Crystal; Symmetry; System; Functional; Length of the most stretched Co–Co bond at 10.5% shear strain [Å]; Length of the most stretched Co–Co bond at 10.9% shear strain [Å]; Length of the most stretched Co–Co bond at 11.4% shear strain [Å]; Length of the most stretched Co–Co bond at 12.2% shear strain [Å]; Length of the most stretched Co–Co bond at 14% shear strain [Å]
cobalt (Co); P63/mmc; in shear on (10-10) along [0001], other stresses relaxed; PBEsol; 2.653; 2.671; 2.690; 2.731; 2.814